Computed values

| Compound | Symmetry | Method | Volume [Å³/atom] |
|---|---|---|---|
| Li<sub>3</sub>Hg<sub>2</sub>In<sub>3</sub>Se<sub>3</sub>S<sub>5</sub> | P1 | HSE | 25 |